In interstitial in a-Al2O3, +1 charge state, Fermi level at the middle of the gap, averaged over supercells using the most stable site in each; r2SCAN (remark: not checked against measurements; a learned potential made the glass); solution energy referenced to bulk In: 1.34 eV; incorporation energy relative to an isolated In atom: -1.05 eV
Mo interstitial in a-Ta2O5, +3 charge state, Fermi level at the middle of the gap, averaged over supercells using the most stable site in each; PBEsol on r2SCAN geometries (remark: not checked against measurements; a learned potential made the glass); solution energy referenced to bulk Mo: -0.11 eV; incorporation energy relative to an isolated Mo atom: -7.23 eV